Simulation summary

With revPBE+D3(BJ), we obtain for SrCa (Pmmn) ((2+2) SL) a calculated band gap of 0.00 eV.

With DFT-HSE06, we obtain for AlGaNP (Pm) ((2+2) SL) (remark: doubtful: the step to a band edge, which was taken from another method's bands, may not hold here) a calculated band gap of 0.00 eV.